Calculated properties

* C40 tantalum digermanide (10-10): r2SCAN WF 4.3 eV
* K2SnH6 [Fm-3m], (311) surface: r2SCAN VBM depth below vacuum 4.7 eV
* scheelite-type zirconium germanate: r2SCAN D_calc 6.02 g/cm^3, signed distance to the hull of all other phases (positive above) -15 meV per atom, cohesion energy 6.29 eV per atom
* LaAcAl2O6 [P4/mmm], (101) surface: r2SCAN surface energy σ 1.6 J/m^2
* GaGeP (01-12) [No. 156]: r2SCAN (remark: may be polar) surface energy σ 1.1 J/m^2
* NiMg4O5 [No. 166]: r2SCAN+U (remark: the magnetic order is undecided) net magnetic moment μ 0.1 μB/atom
* BaZnCO3F2 [No. 176]: HSE06 net magnetic moment μ 0.0 μB/atom
* LiNbO3-type ScFeO3: r2SCAN+U, with HSE06's ε∞ static dielectric constant ε_0 20
* yttrium dititanate [No. 2]: r2SCAN E_form -3.7 eV per atom; vs measured: Y2Ti2O7 (Fd-3m): formation enthalpy = -3874 kJ/mol (298 K)
* NiSc2S [No. 63]: r2SCAN net magnetic moment μ 0.0 μB/atom
* PdRh3Ac2Ge4 [No. 115]: r2SCAN net magnetic moment μ 0.0 μB/atom
* BeLa2O4 [No. 62]: HSEsol theoretical band gap E_g 5.1 eV